DFT results

Crystal, Symmetry, System, Functional, Remark, Result
Pd3Cu, "I4/mmm, tetragonal", -, DFT (r2SCAN), -, basal-plane resistivity due to electron-phonon scattering at room temperature 12.73 μΩ cm; phonon-limited electrical resistivity ρ_c at room temperature 25.25 μΩ cm; dimensionless electron–phonon coupling λ_el-ph 0.407; mean free path of electrons at room temperature 10.40 nm
TaW3, "P4/mmm, tetragonal", -, MACE-MPA-0 (machine-learned potential), -, formation energy from the elements -0.08 eV per atom
Hf2Ti2SSe7, "P3m1, trigonal", -, r2SCAN+D3(BJ), without LO-TO splitting, highest Γ-point phonon frequency 322 1/cm
Mo5Al, Cmmm, -, DFT (r2SCAN), -, lowest optical phonon frequency at Γ (imaginary shown as negative) 120.1 1/cm
CaY2SnO6, "R3, rhombohedral", -, MACE-MPA-0 (machine-learned potential), without LO-TO splitting, highest Γ-point phonon frequency 563 1/cm
CdSnF6, "Fm-3m, cubic", -, PBEsol+D3(BJ)-ATM, -, lowest optical phonon frequency at Γ (imaginary shown as negative) -55.41 1/cm; average electronic part of the relative permittivity 2.145; long-wavelength refractive index n_∞ averaged over polarisation directions 1.465; optical birefringence (extraordinary minus ordinary) 0.000
MoIr5, "Cmmm, orthorhombic", under 12 GPa pressure, GAM, -, calculated bandgap energy 0.00 eV
TaNi5, "F-43m, cubic", uniaxial strain ∥ [111]: +2.4%, EAM (force field), without LO-TO splitting, highest Γ-point phonon frequency 458 1/cm
AgZr2Sn, "I4/mmm, tetragonal", -, r2SCAN+SOC, -, DOS within ~0.2 eV of E_F 0.761 states/eV per atom; average Fermi velocity 3.695 10⁵ m/s
MgHfIrZn, "F-43m, cubic", -, DFT (PBEsol), -, electrical resistivity at 300 K 28.5 μΩ cm
CaAg2Te2, "P-3m1, trigonal", keeping the SrAg2Te2 lattice, hybrid DFT (HSE06), -, calculated lowest direct bandgap 1.646 eV
TaNb2Rh3, "P4/mmm, tetragonal", -, r2SCAN+rVV10, -, DOS within ~0.2 eV of E_F 0.765 states/eV per atom